{"compound": "tetragonal (P42/nmc) HfO2 with Gd on 6.25% of the cation sites and compensating vacancies on 1.56% of the O sites", "system": "clamped to the polar phase's (001) plane at +1% biaxial strain, in its own lowest orientation, one quasi-random Hf30Gd2O63 cell", "method": "DFT (LDA)", "remark": "the same calculation in r2SCAN+rVV10 missed its lab check; the tetragonal cell is distorted, and is tetragonal only on average", "energy above the polar Pca2_1 film [meV per formula unit]": 21.3}
{"compound": "alpha-Al2O3", "space_group": "R-3c", "system": "S on O's site", "method": "DD-RSH-CAM", "remark": "the host's gap may be too wide", "trap level Et − Ev (+5/+4) [eV]": 2.36, "trap depth Ec − Et (+5/+4) [eV]": 7.63, "trap level Et − Ev (+4/0) [eV]": 3.35, "trap depth Ec − Et (+4/0) [eV]": 6.64}
{"compound": "a-In–Ga–Zn–O with cation ratio In:Ga:Zn = 2:3:1", "system": "O atom (bonded to 1 In, 1 Ga and 1 Zn; 3.14 Å from the defect) at an O vacancy with one H 2.6 Å away (charge -1; as H on metal; the missing O was bonded to 3 In; the metals nearest to the vacant site are In at 1.5 Å, In at 2.0 Å, In at 2.3 Å, Ga at 3.1 Å and Zn at 3.2 Å)", "method": "HSE06 on r2SCAN geometries", "remark": "such values missed their lab check; a learned potential made the glass; metals trap two of the electrons, and in HSE06 such forms are almost never as stable as charge +1", "electric quadrupole coupling constant C_Q of the O-17 nucleus [MHz]": 3.44}
{"compound": "zinc-blende AlAs", "space_group": "F-43m", "system": "P on Al's site, neutral", "method": "HSE06 (partly with r2SCAN force constants) + T-matrix", "remark": "not checked against measurements; from a small supercell, whose images affect the defect strongly; the force constants are rough", "lowest phonon scattering resonance frequency (sharp or broad) from phase-shift analysis [THz]": 1.8}
{"compound": "alpha-quartz silica", "space_group": "#154", "system": "Ga–S defect pair (Ga(Si)–S(O)), charge 0, spin 1/2, about C1 symmetry, nucleus: O with 2 Si at 1.62 Å, 3.08 Å from the atom with the most spin", "method": "r2SCAN on HSE06 geometries", "remark": "in a test radical the isotropic part was over 25% off the all-electron value", "isotropic hyperfine interaction with the oxygen-17 nucleus [MHz]": -14.6, "¹⁷O dipolar hyperfine coupling T (A∥ = a_iso + 2T) [MHz]": -4.44}
{"compound": "amorphous-phase In2O3", "system": "O atom (bonded to 4 In at 2.11 to 2.18 Å), defect-free, quenched sample 5", "method": "HSE06 on r2SCAN geometries", "remark": "such values missed their lab check; a learned potential made the glass", "electric quadrupole coupling constant C_Q of the O-17 nucleus [MHz]": -1.22}
{"compound": "an O vacancy with added N near the interface of orthorhombic Hf0.5Zr0.5O2(100) on amorphous Al2O3", "system": "0.7 Å into the amorphous Al2O3 from interface 1", "method": "TASK", "remark": "one site in one model; the glass itself may hold the carrier; the passivant doesn't stay bonded at the defect; the same calculation in HSE06 missed its lab check", "thermodynamic transition level (+5/+4) with respect to the valence band maximum of orthorhombic Hf0.5Zr0.5O2 [eV]": 0.90, "thermodynamic transition level (+5/+3) with respect to the valence band maximum of orthorhombic Hf0.5Zr0.5O2 [eV]": 0.66}
{"compound": "thermal ALD of RuAl on Al/Ru-terminated RuAl(110) from Ru(C6H6)(chd), then Al(CH3CH(CH2)CH3)3", "system": "doses: 10 Pa for 2 s then 100 Pa for 10 s, with 5 s purges, chd: 1,3-cyclohexadiene", "method": "a mean-field microkinetic model on optB88-vdW//rev-vdW-DF2 (worse than guessing on published processes)", "remark": "this model missed its lab check; the model has no sink for the precursor's carbon, so any that stays limits growth; the cycles deposit an excess of the co-reactant's metal, with solid C favoured; not yet steady", "net Al deposition per ALD cycle at 100 °C [atoms/nm²]": 1.7, "net Ru deposition per ALD cycle at 100 °C [atoms/nm²]": 0.00}
{"compound": "SiHCl2 on Si-terminated IrSi(011) (cell axes b < a < c) pre-covered with 7.6 Si/nm²", "system": "1.57 nm² cell", "method": "optB88-vdW//rev-vdW-DF2", "remark": "the same calculation in rev-vdW-DF2 missed its lab check on clean surfaces; a pose with a barely broken bond is lower; an adsorbed state may be short-lived", "reaction energy to form it from the gases HCl, SiH4 and H2 [eV]": -2.61, "change in E_ads with respect to the pristine surface (positive = less strongly bound) [eV]": 0.61}
{"compound": "reaction Al(C2H5)2(CH3O)* → Al(C2H5)2* + CH3O* on Al-terminated D0₂₃-ZrAl3(110)", "method": "harmonic transition-state theory on rev-vdW-DF2", "remark": "this method missed its lab check on barriers; a reactant or product has no intact minimum", "log10 k_fwd (s⁻¹) at 200 °C": 7.3, "log10 k_fwd (s⁻¹) at 300 °C": 8.2, "log10 k_fwd (s⁻¹) at 400 °C": 8.9, "log10 of the reaction probability per gas-surface collision at 300 °C": 0.0}
{"compound": "m-zirconia", "system": "Al–La defect pair (Al(Zr)–La(Zr)), charge -1, spin 1/2, about C1 symmetry, nucleus: Zr with 7 O at 2.03 to 2.36 Å, 2.15 Å from the atom with the most spin", "method": "DD-PBE0 on HSE06 geometries", "remark": "this charge is never the stable one", "e²qQ/h (⁹¹Zr) [MHz]": -39.4, "atomic spin population (Voronoi partitioning) [electrons]": -0.018}
{"compound": "slab model of the antipolar orthorhombic Pbca Hf0.5Zr0.5O2 (100) surface (free-standing, 6 cation layers)", "system": "indexed on a 10.0 × 5.2 × 5.1 Å cell, Hf and Zr in alternate planes, with 1 × (O added as a peroxide) on each face per 27 Å² cell", "method": "one-shot HSE06 on r2SCAN+rVV10 orbitals and geometries", "remark": "not checked against measurements; the bare film is only metastable", "oxygen adsorption energy E_ads per adatom in the peroxo configuration, with respect to the clean film and O2 (exothermic if negative) [eV]": 0.260, "ionization potential change ΔI compared with the bare slab (bulk valence band top to vacuum level, both faces averaged) [eV]": -0.01}
{"compound": "reconstructed β-Si3N4(0001) surface, free of adsorbates", "system": "one impact of a neutral 25 eV Ne atom, incident along the normal, aimed at a point 0.1 Å from the highest Si atom, on a line that passes 0.10 Å from Si 0.6 Å below the top and 1.66 Å from N at the top, slab at 0 K, depths below the host's highest atom, negative above it", "method": "r2SCAN molecular dynamics", "remark": "one trajectory, not a mean", "ΔE_pot at 35.7 fs [eV]": 11.62, "ΔE_pot at 45.1 fs [eV]": 13.84, "ΔE_pot at 54.4 fs [eV]": 13.88, "ΔE_pot at 94.8 fs [eV]": 8.77, "ΔE_pot at 176.5 fs [eV]": 6.95}
{"compound": "gas-phase ligand exchange Ni(dmap)2 + SiH(CH3)3 → NiH(dmap) + Si(CH3)3(OCH(CH2N(CH3)2)(CH3))", "system": "dmap: 1-dimethylamino-2-propoxide", "method": "PBE0-D3(BJ)//ωB97X-D3(BJ)", "remark": "not checked against measurements; the saddle lies below the separated products", "enthalpy barrier at 298 K with respect to the free reactants on the triplet potential energy surface [kJ mol⁻¹]": 33.9}
{"compound": "Si(111), with one CH3 on each top Si atom", "system": "one impact of a neutral 25 eV Ar atom, incident along the normal, on a line that passes 1.03 Å from H 2.3 Å above the top and 1.30 Å from H 2.3 Å above the top, slab at 0 K, depths below the host's highest atom, negative above it", "method": "r2SCAN molecular dynamics", "remark": "one trajectory, not a mean", "ΔE_pot at 1.2 fs [eV]": -0.02, "ΔE_pot at 7.1 fs [eV]": 0.18, "ΔE_pot at 13.1 fs [eV]": 1.43, "ΔE_pot at 19.4 fs [eV]": 4.35, "ΔE_pot at 26.2 fs [eV]": 6.30, "ΔE_pot at 33.6 fs [eV]": 3.91}
{"compound": "a single Au adatom at a B step (with a triangular microfacet) of Pt(111)", "method": "transition-state theory on PBEsol", "remark": "the same calculation in r2SCAN+rVV10 missed its lab check on barriers", "rate constant k(25 °C) per path for descent of the step by hopping [s⁻¹]": 4.4e+06, "rate constant k(100 °C) per path for descent of the step by hopping [s⁻¹]": 5.7e+07, "rate constant k(250 °C) per path for descent of the step by hopping [s⁻¹]": 1.1e+09, "rate constant k(400 °C) per path for descent of the step by hopping [s⁻¹]": 5.4e+09}
{"compound": "the reactant complex of the gas-phase protolysis ScCp2Cl + CH3OH → Sc(CH3O)Cp2 + HCl", "system": "singlet", "method": "ωB97X-D3(BJ)", "r(Sc–Cl) of the scissile bond [angstrom]": 2.45, "Sc–Cl Mayer BO (bond cleaved in the reaction)": 0.88, "r(H–O) of the scissile bond [angstrom]": 0.97, "H–O Mayer BO (bond cleaved in the reaction)": 0.89, "separation of the scandium and oxygen atoms between which the reaction forms a bond [angstrom]": 2.28, "bond order (Mayer) of the Sc–O bond formed on going from reactants to products": 0.33}
{"compound": "the aqueous cleavage of the Si-N bond of SiF3-N(SiH3)2 (a cluster model of silicon nitride) by HF2⁻", "system": "4 further explicit waters, etchant at 1 mol/L, associative path", "method": "PBE0-D3(BJ)/SMD//B3LYP-D4", "remark": "this method missed its lab check", "G(reactant complex) − G(separated reactants) at 25 °C [kJ mol⁻¹]": 28.3, "free energy of the Si–F bond-forming transition state TS1 relative to the isolated reactants at 25 °C [kJ mol⁻¹]": 31.6, "ΔG of the first intermediate (adduct) vs. separated reactants at 25 °C [kJ mol⁻¹]": -20.5, "G(TS2) − G(separated reactants) for the Si–F bond-forming and H-transfer step at 25 °C [kJ mol⁻¹]": 14.4, "ΔG(IM2) relative to isolated reactants (adduct, T = 25 °C) [kJ mol⁻¹]": -8.5, "G_rel of the 3rd TS (2 H transfers, T = 25 °C, separated reactants as reference) [kJ mol⁻¹]": 0.2}
{"compound": "silicon carbide", "space_group": "#186", "system": "substitutional O on the C site at the (6,2) double Shockley stacking fault on the (0001) plane, 4H polytype, Zhdanov numbers counted towards the Si face, charge 0", "method": "DFT-r2SCAN", "remark": "not checked against measurements; a lower structure may be missing", "E_seg at the site nearest the fault plane, negative for binding [eV]": -0.441}
{"compound": "CH3C* dissociation to CH2C* + H* at the (100) surface of rhodium", "method": "optB88-vdW//rev-vdW-DF2", "remark": "not checked against measurements", "ΔE_rxn (species adsorbed separately) [eV]": 0.19}
{"compound": "pristine hexagonal La2O3(0001)", "system": "O atom (bonded to C; O-C 1.14 Å) of intact adsorbed Mo(CO)6, coverage 0.83 per nm²", "method": "HSE06 ΔSCF on r2SCAN+rVV10 geometries", "remark": "its lab check passed, but had no case like this; a bond of the surface opens; a little less sure, as it converged slowly", "BE(O 1s) relative to E_vac of the surface prior to adsorption (single-line experimental calibration) [eV]": 538.20}
{"compound": "Ni2Al3", "space_group": "#164", "system": "F at a vacancy of Ni near Ni on Al's site, replacing one 1a Al atom", "method": "DFT-PBEsol", "remark": "not checked against measurements", "formation energy relative to that of off-center F on Al's site, at the 1a Al site [eV]": -0.82}
{"compound": "Sb on Ti's site in amorphous Ti42Si8N50", "system": "mean over sites", "method": "DFT-r2SCAN", "remark": "not checked against measurements; a learned potential made the glass", "site-substitution energy against elemental bulk Sb and Ti [eV]": 4.58}
{"compound": "non-crystalline In-Ga oxide of metal composition In:Ga = 1:2", "system": "Ga atom (bonded to 4 O; 2.37 Å from the defect) at interstitial H (charge -1; as a hydroxyl; nearest metals Ga at 2.4 Å, In at 2.6 Å, Ga at 2.7 Å, Ga at 2.8 Å and Ga at 3.1 Å)", "method": "LAK on r2SCAN geometries", "remark": "such values missed their lab check; a learned potential made the glass; metals trap two of the electrons, and in HSE06 such forms are almost never as stable as charge +1; includes a lasting rearrangement of the glass", "⁷¹Ga quadrupolar coupling constant C_Q [MHz]": -29.2}